Simulation summary

Calculations on Ti$_{2}$Si$_{3}$C$_{5}$ in #156 with r2SCAN yield a lattice constant a of 3.171 Å and a lattice constant c of 13.13 Å. Calculations on lithium-site zinc in NaLiN$_{2}$O$_{6}$ in #148 (sublattice concentration 1/4) with PBE yield a lattice constant a of 4.912 Å, a lattice constant c of 16.44 Å, a mean distance from the doped site to its 6 nearest neighbours of 2.151 Å and a change in volume per atom of 0.112 %.